DFT results

[r²SCAN] Ca₄IrO₆ (R3̄c), magnesium-for-calcium substitution (MgCa) (6-fold site), 1 out of 16: net spin magnetisation per cell = 4 μ_B, highest spin moment of any atom = 0.619 μ_B
[LDA] Cu₂Ni₃Ti (Imm2): electronic density of states near the Fermi level (within about 0.4 eV) = 0.691 states/eV per atom, excess enthalpy over a mechanical mixture of F4̄3m TiCu₅ and F4̄3m TiNi₅ = 0.283 meV per atom